Relaxed structures from a DFT study of an adatom of K on free-standing monolayer PdSe2 (pentagonal)

They can include metastable forms and reference structures, such as a clean host or a free molecule. Learned potentials proposed many of the starting structures, and made any amorphous part.

A slab (KPd24Se48, charge -1), relaxed in HSE06:
73
Lattice="17.0428 11.6918 0 -17.0428 11.6918 0 0 0 17" pbc="T T F"
Se -1.404 1.451 6.779
Se -2.87 4.362 6.807
Se -6.979 7.279 6.944
Se -1.229 7.272 6.963
Se -8.563 10.179 7.049
Se -2.843 10.211 7.009
Se 8.438 16.005 7.003
Se 2.833 10.148 7.127
Se 8.516 10.148 7.14
Se -6.936 13.126 7.072
Se -1.23 13.129 7.136
Se 10.083 13.059 7.063
Se -8.53 16.025 7.135
Se 2.777 4.258 7.224
Se 4.419 7.212 7.163
Se 10.127 7.257 7.171
Se -12.672 13.06 7.152
Se 4.421 13.078 7.162
Se 2.823 15.993 7.212
Se -2.796 16.082 7.244
Se 4.396 18.937 7.261
Se -14.254 10.069 7.445
Se 14.462 10.257 7.481
Se -1.178 19.017 7.477
Pd -0.704 3.635 7.603
Pd -3.475 6.574 7.616
Pd -6.322 9.493 7.713
Pd 10.678 15.343 7.663
Pd -9.154 6.551 7.783
Pd -0.644 9.485 7.772
Pd -9.151 12.405 7.818
Pd -3.464 12.421 7.803
Pd 7.88 12.385 7.842
Pd 13.534 12.462 7.786
Pd 5.018 3.596 7.906
Pd 2.184 6.526 7.866
Pd 7.893 6.55 7.89
Pd 5.045 9.452 7.883
Pd 10.753 9.498 7.886
Pd 2.206 12.372 7.891
Pd -6.304 15.34 7.863
Pd 5.054 15.302 7.899
Pd -11.969 9.455 7.979
Pd -0.607 15.321 7.985
Pd -3.436 18.29 8.024
Pd -14.797 12.319 8.134
Pd 2.233 18.197 8.088
Se -4.123 3.033 8.314
Se -5.691 5.875 8.348
Se -4.101 8.79 8.426
Se -0.069 5.842 8.459
Se -5.69 11.703 8.497
Pd -0.474 21.146 8.471
Se 1.406 2.854 8.598
Se 5.671 5.833 8.624
Se -9.71 8.778 8.58
Se 1.548 8.762 8.558
Se 7.27 8.777 8.624
Se -11.355 11.722 8.607
Se -0.028 11.689 8.585
Se 5.673 11.686 8.615
Se 11.337 11.747 8.599
Se -9.777 14.617 8.583
Se -4.093 14.631 8.604
Se 7.297 14.628 8.562
Se 5.716 17.527 8.634
Se -5.687 17.564 8.645
Se 1.613 14.585 8.681
Se -4.081 20.536 8.708
Se 0.019 17.5 8.849
Se 1.734 20.367 9.049
Se -16.551 11.431 9.582
K -1.68 1.835 10.221

A slab (KPd24Se48, charge -1), relaxed in HSE06:
73
Lattice="17.0428 11.6918 0 -17.0428 11.6918 0 0 0 17" pbc="T T F"
Se -1.409 1.418 6.784
Se -2.873 4.334 6.794
Se -1.231 7.248 6.948
Se -6.983 7.252 6.923
Se -8.567 10.157 7.033
Se -2.844 10.19 7.001
Se 8.433 15.976 6.996
Se 2.832 10.124 7.134
Se -12.677 13.034 7.146
Se 10.078 13.028 7.073
Se -6.937 13.105 7.074
Se 2.776 4.232 7.216
Se 4.419 7.188 7.169
Se 10.127 7.23 7.205
Se 8.513 10.119 7.163
Se -1.232 13.108 7.153
Se 4.418 13.051 7.176
Se -8.53 16.002 7.151
Se 2.816 15.966 7.229
Se -2.799 16.058 7.279
Se 4.387 18.91 7.264
Se -14.26 10.042 7.453
Se 14.459 10.228 7.511
Se -1.182 18.989 7.513
Pd -0.707 3.608 7.593
Pd -3.477 6.548 7.598
Pd -6.326 9.467 7.695
Pd 10.674 15.316 7.656
Pd -9.158 6.525 7.769
Pd -0.647 9.459 7.767
Pd -9.153 12.38 7.812
Pd -3.467 12.395 7.81
Pd 13.528 12.436 7.791
Pd 5.015 3.57 7.904
Pd 2.181 6.499 7.859
Pd 7.89 6.524 7.912
Pd 5.042 9.426 7.897
Pd 10.749 9.473 7.916
Pd 2.203 12.345 7.904
Pd 7.875 12.358 7.855
Pd -6.307 15.313 7.883
Pd 5.051 15.277 7.907
Pd -11.973 9.429 7.974
Pd -0.609 15.295 8.013
Pd -14.8 12.295 8.136
Pd 2.23 18.171 8.106
Pd -3.44 18.264 8.062
Se -4.127 3.01 8.306
Se -5.695 5.851 8.329
Se -0.073 5.816 8.444
Se -4.106 8.762 8.407
Se -5.695 11.672 8.492
Pd -0.473 21.121 8.497
Se 1.403 2.832 8.591
Se 5.665 5.804 8.632
Se 1.543 8.733 8.556
Se -9.712 8.752 8.564
Se 7.264 8.751 8.646
Se -11.357 11.696 8.598
Se -0.032 11.658 8.593
Se 5.669 11.661 8.631
Se 11.333 11.726 8.616
Se -9.782 14.588 8.587
Se -4.098 14.599 8.627
Se 7.295 14.606 8.563
Se 5.716 17.504 8.632
Se 1.612 14.556 8.701
Se -5.692 17.534 8.679
Se -4.086 20.511 8.742
Se 0.02 17.473 8.88
Se 1.736 20.343 9.067
Se -16.544 11.41 9.595
K -1.68 1.815 10.216

A slab (KPd24Se48, charge -1, net moment 2 μB), relaxed in HSE06:
73
Lattice="17.0428 11.6918 0 -17.0428 11.6918 0 0 0 17" pbc="T T F"
Se -1.353 1.481 6.656
Se -2.891 4.345 6.812
Se 9.994 13.152 6.765
Se -6.953 7.273 6.926
Se -1.243 7.257 6.938
Se 8.436 16.044 6.882
Se 2.827 4.299 7.026
Se 4.439 7.241 7.045
Se 14.298 10.143 7.025
Se -8.551 10.177 7.013
Se -2.848 10.173 7
Se -12.626 13.084 7.041
Se -6.929 13.096 7.032
Se 10.129 7.252 7.069
Se -14.213 10.125 7.12
Se 2.847 10.16 7.067
Se 8.603 10.197 7.091
Se -1.231 13.075 7.067
Se 4.437 13.067 7.093
Se -8.518 16.016 7.055
Se -2.82 15.985 7.061
Se 2.825 15.991 7.083
Se -1.204 18.902 7.089
Se 4.422 18.933 7.088
Pd -0.693 3.639 7.545
Pd 10.664 15.349 7.517
Pd -3.48 6.555 7.63
Pd 13.561 12.4 7.569
Pd 2.204 6.534 7.743
Pd -9.155 6.566 7.712
Pd -6.321 9.482 7.707
Pd -0.634 9.466 7.74
Pd 7.895 12.426 7.736
Pd 5.043 3.622 7.786
Pd 7.907 6.553 7.787
Pd -11.98 9.468 7.816
Pd 5.072 9.47 7.792
Pd -14.824 12.366 7.808
Pd -9.15 12.404 7.768
Pd -3.464 12.39 7.77
Pd 2.216 12.378 7.826
Pd -6.3 15.317 7.787
Pd -0.612 15.293 7.831
Pd 5.055 15.311 7.788
Pd -3.433 18.216 7.79
Pd 10.796 9.46 7.863
Pd 2.223 18.218 7.854
Pd -0.562 21.119 7.874
Se -4.168 2.925 8.226
Se -5.696 5.844 8.336
Se 1.482 2.904 8.405
Se -0.039 5.833 8.397
Se -4.107 8.765 8.43
Se 7.306 14.662 8.441
Se 5.678 5.857 8.513
Se -9.746 8.788 8.515
Se 1.574 8.753 8.49
Se 7.303 8.795 8.509
Se -11.366 11.713 8.513
Se -5.689 11.694 8.484
Se -0.011 11.676 8.537
Se -9.772 14.629 8.515
Se -4.083 14.614 8.524
Se -5.669 17.543 8.521
Se 5.703 17.536 8.512
Se -4.021 20.458 8.5
Se 5.702 11.694 8.554
Se 1.606 14.605 8.57
Se 0.002 17.518 8.587
Se 1.636 20.44 8.635
Se 11.492 11.646 8.666
Se 0.064 23.329 8.653
K 14.438 11.181 10.344

A slab (KPd24Se48, charge -2, net moment 1 μB), relaxed in r2SCAN+rVV10:
73
Lattice="16.9274 11.692 0 -16.9274 11.692 0 0 0 18" pbc="T T F"
Se -2.77 4.381 7.257
Se -1.294 1.418 7.357
Se -6.956 7.297 7.461
Se -1.156 7.294 7.532
Se -2.794 10.237 7.638
Se 10.002 13.03 7.609
Se 8.32 16.009 7.555
Se -8.532 10.205 7.696
Se -6.88 13.142 7.788
Se 2.743 4.26 7.939
Se 4.396 7.213 7.903
Se 10.082 7.243 7.943
Se 8.454 10.127 7.853
Se 2.797 10.157 7.869
Se -12.617 13.048 7.9
Se 4.384 13.081 7.903
Se -1.183 13.154 7.902
Se -8.477 16.028 7.892
Se 2.755 16.003 7.997
Se 4.341 18.933 7.995
Pd -3.421 6.573 8.114
Pd 10.591 15.339 8.129
Se -2.753 16.091 8.06
Pd -0.668 3.626 8.218
Se -14.204 10.071 8.236
Se 14.427 10.233 8.211
Pd -6.275 9.48 8.308
Pd 13.493 12.451 8.348
Se -1.116 19.008 8.319
Pd -9.098 6.55 8.393
Pd -0.624 9.484 8.459
Pd -9.091 12.405 8.543
Pd -3.423 12.415 8.523
Pd 7.83 12.38 8.508
Pd 2.155 6.519 8.594
Pd 5.005 9.448 8.642
Pd 10.709 9.504 8.599
Pd -6.249 15.344 8.642
Pd 5.008 15.309 8.633
Se -4.076 3.036 8.749
Pd 4.967 3.585 8.668
Pd 7.841 6.545 8.666
Pd -11.903 9.447 8.714
Pd 2.189 12.365 8.683
Se -5.642 5.859 8.822
Pd -0.582 15.32 8.837
Pd -3.387 18.294 8.848
Pd -14.726 12.328 8.913
Pd 2.219 18.195 8.93
Se -4.052 8.748 9.011
Se -0.121 5.835 9.129
Se -5.65 11.659 9.186
Se 11.297 11.792 9.2
Se 7.281 14.637 9.208
Se 1.532 8.742 9.327
Se -9.628 8.763 9.252
Pd -0.45 21.154 9.298
Se 1.37 2.867 9.357
Se 5.616 5.825 9.405
Se 7.229 8.777 9.397
Se -11.285 11.705 9.363
Se -0.044 11.661 9.376
Se 5.647 11.688 9.371
Se -9.71 14.605 9.355
Se -4.049 14.595 9.404
Se 5.699 17.535 9.366
Se 1.633 14.564 9.537
Se -5.644 17.562 9.465
Se -4.03 20.552 9.488
Se 0.026 17.485 9.761
Se 1.754 20.363 9.922
Se -16.481 11.481 10.405
K -1.749 1.936 10.743

A slab (KPd24Se48, charge -2, net moment 1 μB), relaxed in r2SCAN+rVV10:
73
Lattice="16.9274 11.692 0 -16.9274 11.692 0 0 0 18" pbc="T T F"
Se 9.732 13.212 6.973
Se -1.395 1.445 7.254
Se 8.314 16.055 7.301
Se -2.921 4.295 7.418
Se -6.898 7.281 7.397
Se -1.248 7.251 7.541
Se -8.501 10.2 7.525
Se 2.805 4.319 7.559
Se 4.42 7.274 7.623
Se -2.838 10.173 7.635
Se -12.53 13.1 7.557
Se -6.844 13.119 7.624
Se -14.143 10.12 7.671
Se 2.822 10.176 7.715
Se 8.697 10.289 7.746
Se 4.411 13.06 7.747
Se 2.765 15.986 7.723
Se -8.42 16.055 7.651
Se 4.378 18.934 7.65
Se 10.135 7.314 7.807
Se 14.16 10.088 7.789
Se -1.212 13.08 7.771
Se -2.802 15.987 7.792
Se -1.197 18.906 7.835
Pd 10.527 15.315 7.935
Pd -0.715 3.606 8.146
Pd -3.487 6.519 8.223
Pd -9.098 6.573 8.205
Pd 5.018 3.637 8.333
Pd 2.189 6.533 8.336
Pd -6.291 9.475 8.262
Pd -9.077 12.42 8.318
Pd 13.448 12.356 8.28
Pd 7.835 12.467 8.31
Pd 7.887 6.583 8.405
Pd -0.636 9.447 8.398
Pd -11.901 9.476 8.361
Pd 5.063 9.491 8.413
Pd -14.713 12.372 8.356
Pd 5.011 15.319 8.391
Pd -3.446 12.375 8.458
Pd 2.2 12.374 8.522
Pd -6.242 15.32 8.465
Pd 2.211 18.221 8.516
Pd -0.6 15.287 8.573
Pd -3.405 18.206 8.586
Pd -0.547 21.121 8.587
Pd 10.779 9.493 8.72
Se -5.725 5.786 8.85
Se 12.653 14.551 8.819
Se 1.484 2.901 8.976
Se -0.052 5.797 9.002
Se -4.111 8.721 9.046
Se 7.291 14.711 8.993
Se 5.649 5.865 9.098
Se -9.668 8.796 9.062
Se 7.304 8.833 9.11
Se -11.29 11.718 9.066
Se -5.684 11.665 9.123
Se -9.695 14.638 9.098
Se 5.68 17.541 9.092
Se 1.571 8.727 9.153
Se 5.699 11.698 9.239
Se -0.018 11.643 9.255
Se -16.848 11.675 9.271
Se -4.053 14.584 9.264
Se 1.625 14.598 9.301
Se -5.649 17.526 9.299
Se 0.02 17.511 9.347
Se 1.674 20.458 9.303
Se -3.957 20.43 9.394
Se 11.549 11.614 9.693
K 14.453 11.187 11.027

A slab (KPd24Se48, charge -2, net moment 1 μB), relaxed in r2SCAN+rVV10:
73
Lattice="16.9274 11.692 0 -16.9274 11.692 0 0 0 18" pbc="T T F"
Se -13.777 10.299 7.212
Se 14.35 10.29 7.175
Se 10.003 7.21 7.474
Se 8.334 10.225 7.489
Se -1.089 1.394 7.619
Se -12.378 13.133 7.561
Se 10.003 13.161 7.56
Se -2.807 15.879 7.649
Se -1.141 18.831 7.581
Se 2.826 4.346 7.665
Se 4.413 7.267 7.715
Se -8.473 15.994 7.709
Se -2.777 4.335 7.791
Se 2.761 10.186 7.802
Se -1.231 12.985 7.835
Se 4.349 13.142 7.789
Se 8.423 16.084 7.811
Se -1.212 7.226 7.914
Se -6.839 13.037 7.855
Se 2.747 16.095 7.942
Se -6.887 7.263 7.977
Pd 10.6 9.49 8.046
Se -8.478 10.132 8
Se -2.842 10.114 7.976
Se 4.181 19.079 7.983
Pd -14.588 12.383 8.194
Pd 13.581 12.388 8.186
Pd -3.446 18.172 8.18
Pd -0.555 21.112 8.276
Pd 5.045 3.658 8.431
Pd 7.836 6.568 8.374
Pd 7.814 12.431 8.381
Pd -0.551 3.594 8.501
Pd 2.228 6.544 8.52
Pd 5.004 9.5 8.459
Pd -0.636 15.236 8.537
Pd -6.243 15.311 8.481
Pd 10.66 15.311 8.471
Se -4.056 20.491 8.51
Pd -11.892 9.557 8.574
Pd -9.07 12.403 8.601
Pd 2.18 12.4 8.616
Pd 4.977 15.358 8.573
Pd -3.426 6.513 8.659
Pd -9.135 6.584 8.66
Pd -0.606 9.441 8.69
Pd -3.444 12.359 8.662
Pd -6.256 9.463 8.766
Se 11.328 11.654 8.856
Pd 2.064 18.261 8.855
Se -16.724 11.579 9.02
Se -4.04 2.828 9.131
Se 1.682 2.85 9.141
Se 7.259 8.816 9.088
Se -5.655 17.609 9.053
Se 5.649 5.897 9.227
Se 5.635 11.723 9.222
Se 0.06 5.792 9.344
Se -11.339 11.806 9.253
Se -9.701 14.65 9.255
Se -4.033 14.642 9.276
Se 7.213 14.629 9.257
Se -0.169 17.48 9.317
Se 5.553 17.594 9.334
Se -5.642 5.782 9.383
Se 1.638 8.753 9.354
Se -0.012 11.678 9.422
Se 1.567 14.614 9.407
Se -4.041 8.723 9.496
Se -9.761 8.786 9.509
Se -5.658 11.716 9.458
Se 1.203 20.351 9.832
K -1.873 19.833 10.825

A slab (KPd24Se48, charge -2, net moment 3 μB), relaxed in r2SCAN+rVV10:
73
Lattice="16.9274 11.692 0 -16.9274 11.692 0 0 0 18" pbc="T T F"
Se -1.308 1.508 7.151
Se -2.875 4.374 7.355
Se 9.951 13.139 7.376
Se 8.365 16.047 7.527
Se 2.829 4.327 7.606
Se -6.902 7.282 7.585
Se -1.223 7.299 7.554
Se 14.236 10.158 7.55
Se 4.438 7.256 7.692
Se -8.5 10.184 7.726
Se -2.844 10.203 7.719
Se 2.821 10.188 7.741
Se -12.494 13.089 7.661
Se -14.127 10.116 7.764
Se 8.583 10.183 7.75
Se -6.86 13.094 7.798
Se 4.408 13.085 7.781
Se -8.435 16.021 7.818
Se 2.779 16.007 7.823
Se 4.384 18.935 7.788
Se 10.114 7.21 7.918
Se -1.239 13.113 7.864
Se -2.847 16.009 7.959
Se -1.317 18.937 7.952
Pd -0.678 3.657 8.099
Pd 13.517 12.41 8.098
Pd 10.603 15.342 8.142
Pd -3.449 6.559 8.259
Pd 5.012 3.629 8.45
Pd 2.197 6.547 8.374
Pd -9.092 6.562 8.405
Pd -6.277 9.471 8.438
Pd -0.628 9.48 8.443
Pd -14.706 12.384 8.386
Pd 7.867 12.416 8.397
Pd 7.854 6.548 8.545
Pd -11.902 9.47 8.515
Pd 5.046 9.48 8.469
Pd -9.09 12.4 8.509
Pd 5.021 15.316 8.503
Pd -3.453 12.385 8.589
Pd 2.202 12.39 8.563
Pd -6.261 15.296 8.648
Pd 2.188 18.239 8.601
Pd -0.58 21.166 8.561
Pd 10.726 9.434 8.668
Pd -0.62 15.312 8.667
Se -4.101 2.923 8.818
Pd -3.48 18.194 8.807
Se 1.476 2.913 8.988
Se -5.649 5.814 8.995
Se -0.048 5.831 9.02
Se 7.284 14.65 9.134
Se 0.038 0.034 9.196
Se 5.609 5.859 9.23
Se -4.063 8.738 9.155
Se 1.578 8.744 9.185
Se 7.268 8.807 9.219
Se -11.317 11.715 9.228
Se 5.661 17.534 9.247
Se -9.678 8.777 9.251
Se -5.675 11.66 9.293
Se -0.01 11.668 9.314
Se 5.686 11.694 9.25
Se 11.474 11.665 9.272
Se -9.72 14.621 9.27
Se -4.059 14.578 9.437
Se 1.614 14.609 9.367
Se -0.013 17.55 9.413
Se 1.613 20.478 9.367
Se -5.706 17.498 9.507
Se -4.114 20.379 9.643
K 14.366 11.169 10.849

A slab (KPd24Se48, charge +1), relaxed in HSE06:
73
Lattice="17.0428 11.6918 0 -17.0428 11.6918 0 0 0 17" pbc="T T F"
Se -1.236 1.385 6.734
Se -2.833 4.33 6.723
Se 2.856 4.336 6.729
Se -6.94 7.25 6.713
Se -1.253 7.25 6.737
Se 4.441 7.243 6.75
Se -8.532 10.167 6.738
Se -2.841 10.169 6.74
Se 2.839 10.167 6.742
Se 8.504 10.151 6.739
Se -12.591 13.073 6.749
Se -6.926 13.086 6.744
Se 10.1 13.093 6.724
Se -8.527 16.008 6.747
Se 8.501 16.005 6.739
Se 10.119 7.235 6.757
Se 14.186 10.132 6.765
Se -14.205 10.158 6.762
Se -1.245 13.089 6.758
Se 4.434 13.088 6.75
Se -2.848 16.006 6.772
Se 2.831 16.006 6.765
Se -1.237 18.918 6.783
Se 4.439 18.923 6.756
Pd -0.607 3.63 7.451
Pd 5.062 3.624 7.481
Pd -9.15 6.549 7.476
Pd 7.897 6.548 7.491
Pd -3.475 6.553 7.466
Pd 2.221 6.558 7.481
Pd -11.985 9.466 7.494
Pd -6.31 9.474 7.466
Pd -0.622 9.475 7.485
Pd 5.057 9.474 7.489
Pd 10.727 9.468 7.486
Pd -14.807 12.396 7.493
Pd -9.145 12.396 7.488
Pd -3.467 12.395 7.491
Pd 2.215 12.394 7.491
Pd 7.891 12.389 7.476
Pd 13.574 12.383 7.454
Pd -6.308 15.315 7.492
Pd -0.626 15.316 7.511
Pd 5.054 15.318 7.496
Pd 10.716 15.328 7.472
Pd -3.465 18.235 7.516
Pd 2.22 18.236 7.508
Pd -0.631 21.147 7.517
Se -4.101 2.931 8.164
Se 1.621 2.949 8.198
Se -5.709 5.876 8.197
Se -0.006 5.863 8.201
Se 5.678 5.855 8.224
Se -9.761 8.78 8.218
Se -4.089 8.783 8.204
Se 1.604 8.79 8.223
Se 7.277 8.781 8.231
Se -17.029 11.694 8.213
Se -11.36 11.698 8.235
Se -5.692 11.702 8.22
Se -0.006 11.703 8.229
Se 5.674 11.706 8.225
Se 11.348 11.71 8.195
Se -9.761 14.629 8.227
Se -4.091 14.622 8.24
Se 1.597 14.622 8.243
Se 7.275 14.62 8.224
Se -5.691 17.544 8.239
Se 5.678 17.549 8.235
Se -4.105 20.465 8.25
Se 1.599 20.468 8.245
Se 0.003 17.542 8.261
K -1.674 2.063 10.287

A slab (KPd24Se48, net moment 1 μB), relaxed in HSE06:
73
Lattice="17.0428 11.6918 0 -17.0428 11.6918 0 0 0 17" pbc="T T F"
Se -1.297 1.425 6.773
Se -2.866 4.354 6.756
Se -6.953 7.258 6.84
Se -1.25 7.265 6.839
Se 2.826 4.305 6.924
Se 4.437 7.228 6.919
Se 10.121 7.239 6.929
Se -8.542 10.166 6.884
Se -2.849 10.182 6.873
Se 2.84 10.156 6.905
Se 8.511 10.15 6.915
Se -12.624 13.068 6.909
Se -6.929 13.096 6.894
Se -1.243 13.094 6.916
Se 4.434 13.077 6.926
Se 10.096 13.075 6.884
Se -8.528 16.01 6.914
Se 2.833 15.989 6.936
Se 8.478 16.002 6.872
Se -14.225 10.114 7.029
Se 14.301 10.175 7.044
Se -2.83 16.025 6.961
Se -1.216 18.939 7.035
Se 4.426 18.924 6.957
Pd -0.661 3.652 7.489
Pd -9.152 6.546 7.623
Pd 2.209 6.546 7.635
Pd -3.477 6.564 7.55
Pd -6.314 9.48 7.597
Pd -0.633 9.48 7.613
Pd -9.148 12.395 7.633
Pd -3.468 12.402 7.636
Pd 7.888 12.385 7.645
Pd 13.57 12.418 7.602
Pd 10.703 15.33 7.575
Pd 5.043 3.61 7.657
Pd 7.896 6.544 7.66
Pd -11.98 9.457 7.69
Pd 5.055 9.461 7.657
Pd 10.739 9.475 7.652
Pd -14.808 12.355 7.74
Pd 2.214 12.381 7.657
Pd -6.307 15.321 7.653
Pd -0.618 15.308 7.696
Pd 5.056 15.305 7.666
Pd -3.454 18.248 7.712
Pd 2.227 18.209 7.727
Pd -0.567 21.121 7.886
Se -4.103 2.973 8.235
Se 1.518 2.907 8.333
Se -5.698 5.87 8.289
Se -0.028 5.861 8.306
Se -4.093 8.786 8.328
Se 5.674 5.843 8.392
Se -9.746 8.776 8.382
Se 1.581 8.776 8.361
Se 7.276 8.774 8.399
Se -11.363 11.705 8.385
Se -5.692 11.702 8.357
Se -0.012 11.697 8.382
Se 5.674 11.692 8.397
Se 11.353 11.715 8.37
Se -9.771 14.619 8.379
Se -4.091 14.624 8.398
Se 1.605 14.604 8.415
Se 7.282 14.619 8.382
Se -5.688 17.55 8.407
Se 5.688 17.536 8.404
Se -4.092 20.485 8.429
Se 0.009 17.517 8.48
Se 1.655 20.412 8.558
Se -16.88 11.579 8.742
K -1.65 2.021 10.244

A slab (KPd24Se48, net moment 1 μB), relaxed in HSE06:
73
Lattice="17.0428 11.6918 0 -17.0428 11.6918 0 0 0 17" pbc="T T F"
Se -1.227 1.455 6.756
Se 2.858 4.343 6.904
Se -14.176 10.146 6.857
Se 14.188 10.097 6.907
Se -8.523 10.154 6.947
Se -12.567 13.092 6.876
Se -2.859 4.346 6.973
Se -6.936 7.239 6.975
Se 10.106 7.225 6.978
Se -1.23 7.257 6.987
Se 4.445 7.253 6.986
Se -2.834 10.167 7.015
Se 2.835 10.166 7.043
Se 8.496 10.166 7.036
Se -6.915 13.077 6.958
Se -8.525 16.003 6.955
Se -2.842 15.973 7.017
Se 2.839 15.986 7.018
Se 8.5 15.997 7.023
Se -1.257 18.883 6.982
Se 4.455 18.904 6.951
Se -1.231 13.075 7.051
Se 4.439 13.074 7.061
Se 10.1 13.081 7.097
Pd -0.609 3.637 7.624
Pd -11.976 9.462 7.649
Pd -14.788 12.392 7.565
Pd 13.551 12.42 7.603
Pd -0.615 21.132 7.595
Pd 5.065 3.625 7.659
Pd -9.151 6.549 7.729
Pd 2.226 6.55 7.707
Pd 7.89 6.534 7.716
Pd -3.452 6.574 7.712
Pd -6.31 9.472 7.707
Pd -9.141 12.388 7.674
Pd -6.314 15.305 7.713
Pd -3.477 18.194 7.746
Pd 2.233 18.234 7.703
Pd -0.617 9.472 7.766
Pd 5.054 9.468 7.774
Pd 10.705 9.452 7.752
Pd -3.464 12.389 7.755
Pd 2.217 12.391 7.795
Pd 7.879 12.396 7.811
Pd -0.618 15.307 7.775
Pd 5.056 15.312 7.777
Pd 10.727 15.337 7.767
Se 0.007 0.03 8.192
Se 1.616 2.923 8.331
Se 0.006 5.845 8.435
Se 5.67 5.842 8.445
Se -5.673 5.873 8.449
Se -9.768 8.791 8.434
Se -11.37 11.7 8.377
Se -9.768 14.616 8.418
Se -4.095 20.435 8.422
Se 1.618 20.492 8.36
Se -4.082 2.996 8.479
Se -4.094 8.79 8.471
Se 1.6 8.762 8.498
Se 7.273 8.757 8.495
Se -5.697 11.698 8.452
Se -0.002 11.695 8.534
Se 5.662 11.691 8.547
Se 11.322 11.661 8.539
Se -4.103 14.612 8.487
Se 1.602 14.628 8.519
Se 7.274 14.636 8.53
Se -5.709 17.531 8.463
Se 0.02 17.55 8.473
Se 5.673 17.558 8.475
K 14.556 11.046 10.244

A slab (KPd24Se48, charge -1, net moment 2 μB), relaxed in HSE06:
73
Lattice="17.0428 11.6918 0 -17.0428 11.6918 0 0 0 17" pbc="T T F"
Se -1.279 1.421 6.845
Se -2.846 4.343 6.835
Se 8.415 16.04 6.771
Se -6.954 7.291 6.856
Se -1.225 7.271 6.88
Se -2.83 10.203 6.923
Se 10.084 13.017 6.925
Se -8.572 10.195 6.97
Se 2.846 10.156 6.998
Se -6.941 13.115 7.029
Se -1.236 13.105 7.009
Se 4.428 13.067 6.995
Se 2.809 16.006 7.013
Se 2.842 4.303 7.062
Se 4.45 7.226 7.058
Se 10.115 7.22 7.105
Se 8.533 10.139 7.069
Se -12.619 13.073 7.071
Se -8.533 16.013 7.106
Se -2.83 16.032 7.089
Se 4.412 18.939 7.057
Se -14.232 10.12 7.174
Se 14.317 10.157 7.158
Se -1.212 18.941 7.176
Pd 10.668 15.348 7.548
Pd -0.641 3.657 7.567
Pd -9.163 6.56 7.625
Pd -3.465 6.579 7.573
Pd -6.335 9.504 7.627
Pd 2.213 6.547 7.745
Pd -0.625 9.486 7.675
Pd -3.46 12.41 7.718
Pd 2.212 12.381 7.74
Pd 7.881 12.378 7.711
Pd 13.586 12.412 7.679
Pd 5.041 15.305 7.7
Pd 5.047 3.613 7.826
Pd 7.889 6.543 7.843
Pd -11.984 9.461 7.814
Pd 5.049 9.466 7.781
Pd 10.766 9.455 7.806
Pd -9.153 12.404 7.78
Pd -6.303 15.323 7.812
Pd -0.616 15.311 7.809
Pd 2.224 18.215 7.848
Pd -14.807 12.359 7.885
Pd -3.447 18.248 7.858
Pd -0.556 21.121 8.021
Se -4.106 2.966 8.292
Se -5.695 5.923 8.305
Se -4.115 8.78 8.329
Se 7.296 14.657 8.333
Se -0.037 5.872 8.38
Se 1.577 8.778 8.45
Se -5.681 11.698 8.442
Se 11.356 11.714 8.446
Se 1.519 2.912 8.462
Se -9.74 8.771 8.462
Se -11.36 11.697 8.534
Se -0.013 11.696 8.47
Se 5.663 11.71 8.492
Se -4.08 14.615 8.519
Se 1.612 14.604 8.502
Se 5.703 17.528 8.45
Se 5.662 5.851 8.561
Se 7.259 8.782 8.551
Se -9.775 14.618 8.564
Se -5.676 17.543 8.572
Se 0.014 17.512 8.614
Se -4.063 20.488 8.575
Se 1.661 20.411 8.705
Se -16.895 11.593 8.865
K -1.699 2.079 10.229

A slab (KPd24Se48, charge +1), relaxed in rev-vdW-DF2:
73
Lattice="17.0348 11.7633 0 -17.0348 11.7633 0 0 0 18" pbc="T T F"
Se -1.249 1.424 7.247
Se 2.838 4.358 7.205
Se -6.917 7.29 7.242
Se -1.244 7.291 7.245
Se 4.442 7.294 7.211
Se 10.114 7.285 7.219
Se -14.19 10.235 7.226
Se -8.528 10.228 7.234
Se -2.85 10.23 7.244
Se 2.824 10.231 7.221
Se 8.487 10.224 7.219
Se 14.182 10.226 7.242
Se -12.577 13.167 7.227
Se -6.912 13.164 7.229
Se -1.234 13.169 7.247
Se 4.44 13.174 7.226
Se 10.102 13.194 7.227
Se -8.535 16.103 7.215
Se 2.826 16.111 7.245
Se 8.502 16.116 7.248
Se 4.452 19.044 7.238
Se -2.844 4.356 7.262
Se -2.853 16.102 7.256
Se -1.224 19.031 7.268
Pd 5.059 3.648 7.989
Pd -0.615 3.651 8.019
Pd -9.143 6.59 8.019
Pd -3.467 6.591 8.03
Pd 2.22 6.592 7.989
Pd 7.891 6.583 7.987
Pd -11.975 9.525 8.007
Pd -6.303 9.528 8.011
Pd -0.623 9.529 8.013
Pd 5.051 9.53 7.992
Pd 10.707 9.528 7.999
Pd -14.793 12.481 8.003
Pd -9.138 12.469 8.004
Pd -3.463 12.468 8.017
Pd 2.217 12.468 8.003
Pd 7.887 12.469 7.998
Pd 13.552 12.473 8.006
Pd -6.309 15.405 7.998
Pd -0.624 15.406 8.03
Pd 5.052 15.411 8.013
Pd 10.725 15.42 8.024
Pd -3.459 18.335 8.03
Pd 2.224 18.349 8.018
Pd -0.62 21.285 8.011
Se -17.015 11.769 8.748
Se -4.084 2.951 8.793
Se 1.632 2.966 8.766
Se -5.701 5.899 8.799
Se -0.001 5.893 8.779
Se 5.665 5.889 8.756
Se -9.75 8.831 8.784
Se -4.077 8.834 8.79
Se 1.61 8.83 8.772
Se 7.273 8.821 8.767
Se -11.36 11.766 8.78
Se -5.693 11.769 8.782
Se -0.006 11.766 8.785
Se 5.66 11.769 8.769
Se 11.31 11.773 8.764
Se -9.751 14.712 8.77
Se -4.089 14.703 8.791
Se 1.606 14.703 8.789
Se 7.274 14.704 8.783
Se -5.702 17.642 8.77
Se 0.007 17.639 8.811
Se 5.666 17.649 8.793
Se -4.109 20.573 8.764
Se 1.618 20.595 8.774
K 14.581 10.931 10.795
